First-principles data

| compound | system | theory | remark | longest Rh-C bond length within the adsorbate [Å] |
|---|---|---|---|---|
| adsorbed [Rh(acac)(CO)2] on the (211) surface of rhodium | acac: acetylacetonate | rev-vdW-DF2 | some starts fell apart, so it may be short-lived | 2.01 |